Computed values

| Crystal | Symmetry | Functional | Formation energy [eV/atom] | expt. |
|---|---|---|---|---|
| CaYTl2 | Fm-3m | DFT (r2SCAN) | -0.48 | - |
| lithium indium sulfide (LiInS2) | Cmmm | DFT (r2SCAN) | -1.10 | - |
| BaPdBi | P213 | r2SCAN+rVV10 | -0.78 | - |
| LiCa2Zn2P3 | P63/mmc | hybrid DFT (HSE06) | -0.92 | - |
| Bi2InSe4Cl | R3m | r2SCAN+rVV10 | -0.64 | - |
| Na2TlAgBr4 | P4/mmm | DFT (r2SCAN) | -1.18 | - |
| cinnabar-type mercuric selenide | - | r2SCAN+D4 | -0.26 | HgSe (α, F-43m): formation enthalpy -57.011 kJ/mol (298 K) |
| ordered Sn0.5Ge0.5F3 | R-3 | r2SCAN+rVV10 | -2.59 | - |
| ordered Sn2.5Si0.5O6P | Cc | r2SCAN+rVV10 | -2.04 | - |
| La3NiN | Pnma | DFT (r2SCAN) | -0.74 | - |
| NbSBr3 | P63/m | r2SCAN+D4 | -0.89 | - |
| chalcopyrite ZnGeAs2 | I-42d | r2SCAN+rVV10 | -0.22 | formation enthalpy -73.2 kJ/mol |